DFT results

formula & symmetry & system & functional & remark & result \\
\hline
CoAuIn & P3m1 & (11-20) surface, 4.4 Å film & HSEsol & - & computed E_gap 0.0 eV \\
CdHg2Zn2Se5 & Imm2 & (010) surface, 8.3 Å film & DFT (PBEsol) & - & CBM depth below vacuum 4.5 eV \\
rhombohedral CuBiIn4Se8 & R3m & V_In× (4-fold site), 28 atoms per supercell & r2SCAN+D3(BJ)-ATM & doubtful: the moment doesn't fit the electron count, so bands are partly filled on this k-mesh & net spin magnetisation per cell 0.782 Bohr magnetons; highest spin magnetic moment among all atomic sites 0.137 Bohr magnetons \\
monoclinic Sb8Se5STe6 & Cm & - & PET-OMat-S (machine-learned potential) & doubtful: it includes the strain energy of another functional's geometry & ΔE_f -0.2 eV atom⁻¹ \\